Calculated properties

α-cristobalite SiO2(101) surface with 4.9 NH2/nm², band of the rock of CH3 bonded to C (the 2nd highest in wavenumber of 4 such; 3 modes per cell) at the reacting site after the step N-H* + Hf(NEtMe)4 → N-Hf(NEtMe)3* + HNEtMe, in-plane cell area of 1.6 nm²
functional: DFT (PBEsol)
remark: not checked against measurements; one of several forms of this termination; the product may have lower forms; rough, from few k-points
infrared intensity (per cell, summed over both in-plane directions): 16 km/mol